* Fe2Ge3 in R-3c, no. 167: DFT-r2SCAN mean Bader charge (Fe) 0.06 e, mean Bader charge (Ge) -0.04 e
* Ca6Pd3Ag in P2_1/m, no. 11: DFT-r2SCAN volume 28 Å³ per atom
* NaAmSe2 in R-3m: r2SCAN+rVV10 theoretical band gap with spin-orbit coupling 0.00 eV
* AgPd3Te6 in R3, no. 146: r2SCAN+rVV10 mean Bader basin volume (Ag) 20.1 Å³, mean Bader basin volume (Pd) 18.5 Å³, mean Bader basin volume (Te) 29.3 Å³
* TaRuGa in P-62m: DFT-r2SCAN shear modulus 85.7 GPa, Young's modulus 228 GPa, Poisson ratio 0.33, density 12.7 g/cm³, hydrostatic bulk modulus 221 GPa, universal anisotropy index 0.08
* Y4IrSe3 in Cmmm: DFT-r2SCAN mean Bader basin volume (Y) 15.8 Å³, mean Bader basin volume (Ir) 35.4 Å³, mean Bader basin volume (Se) 32.8 Å³
* Pd7Zn in Fm-3m: DFT-r2SCAN mean Bader charge (Pd) -0.09 e, mean Bader charge (Zn) 0.61 e
* RbAgNpS3 in Cmcm, no. 63: r2SCAN+rVV10 sizes of spin moments (with spin-orbit coupling, Np) 2.83 μB, net spin moment (with spin-orbit coupling) 2.87 μB per formula unit